Computed values

DFT-r2SCAN gives gamma′-NbCo₃ a V/N of 12 Å³/atom.
DFT-PBEsol predicts that HfTaTi₂N₄ (I4/mmm, No. 139) has a V/N of 10 Å³/atom.